Computed values

RPBE ΔSCF on r2SCAN+rVV10 geometries gives a C atom (bonded to H, O and C, and to 2 Mo of the surface) of intact adsorbed MeCHO on O(2×1)/Mo(110) with threefold-hollow adsorption at θ_O = 0.5 (surface coverage 0.89 nm⁻²) (remark: not checked against measurements) a core-level C 1s binding-energy shift (relative to C bonded to H, O and C in gaseous MeCHO, after adding the adsorbate-free surface's work function) of -4.02 eV.
RPA@PBEsol//r2SCAN+rVV10 predicts that MoF6 on fluorinated m-HfO2(001) (7.6 bridging F/nm²) (intact molecule, surface coverage 0.95 nm^-2) (remark: not checked against measurements; partly dissociated, with a bond stretched by over 18%; one of several forms of this termination; the surface is metastable, as it has a lower form; at best metastable, as a reacted form is lower in r2SCAN+rVV10) has an adsorption energy (negative if bound) of -1.37 eV.